Within r²SCAN+rVV10, a gain peak (mostly the N-H stretch of NH bonded to C and two W) in the infrared difference spectrum (after less before, reacting groups only, field normal to the surface, 20 cm-1 line width) of the step aniline → NHPh* + H* (aniline dissociates at a bond to H) on adsorbate-free W(110) (1.1 nm² cell) (remark: such values missed their lab check in r2SCAN+rVV10; the product may have lower forms) is found to have a harmonic frequency of 3428 1/cm.

The reaction Mg-O-H* + SiH3(NiPr2) → Mg-O-SiH3* + HNiPr2 (next cycle's ligand exchange; following O-H* + MgCp2 → O-Mg(C5H5)* + CpH and then O-Mg(C5H5)* + H2O → O-Mg(OH)* + CpH; the grafted Mg is bonded to two O and one OH of the surface) on α-cristobalite SiO2(101) at a hydroxyl coverage of 4.9 nm⁻² (one OH per silanol Si) (1.63 nm² cell) was studied in transition-state theory on r²SCAN+rVV10 (remark: this method missed its lab check on barriers; a higher saddle may lie on the way; the reference surface relaxed to a lower form; the starting fragment isn't quite the equation's; the surface rearranged as it relaxed), where its log10(k/s⁻¹) from the adsorbed state at 100 °C equals 4.0, its log10(k/s⁻¹) from the adsorbed state at 200 °C equals 5.7, its log10(k/s⁻¹) from the adsorbed state at 300 °C equals 6.8 and its log10(k/s⁻¹) from the adsorbed state at 400 °C equals 7.6.

Within r²SCAN on HSE06 geometries, Ta on Hf's site next to interstitial H in HfO2 in Pca21 (charge -3, spin 1/2, about C1 symmetry, nucleus: Hf with 8 O at 2.03 to 2.61 Å, 3.65 Å from the atom with the most spin) (remark: hardly checked against measurements for such a metal; the electron may be partly the host's own; the isotropic part lacks core polarization) is found to have an isotropic hyperfine coupling constant of ¹⁷⁷Hf of 17.6 MHz and a dipolar ¹⁷⁷Hf hyperfine coupling constant T (A∥ = a_iso + 2T) of 0.42 MHz.

A C atom (bonded to H and 2 C) of intact adsorbed hexafluoroacetylacetone (enol) on bare anatase TiO2(101) (coverage 0.86 per nm²) was studied in PBEsol ΔSCF on r²SCAN+rVV10 geometries (remark: its lab check passed, but had no case like this; at best metastable, as a reacted form is lower), where its C 1s BE (vs. E_vac of the adsorbate-free surface, one-point calibration to experiment) equals 289.79 eV.